Compound & System & Functional & Remark & Bond-averaged Cl-Ga ICOHP for added Cl atoms with Ga coordination number 1 [eV] & Mean ICOBI per Cl–Ga bond, added Cl with 1 Ga neighbours \\
\hline
GaN(0001), with OH on three in four of the top Ga atoms and H2O on the rest, after replacing 5.7 OH per nm² by Cl & 1.05 nm² cell & r²SCAN+rVV10 & a rebuilt layer, which a real surface needn't reach; from a provisional projection; the polar slab has an unscreened field; the starting surface has a lower form & -6.77 & 0.85 \\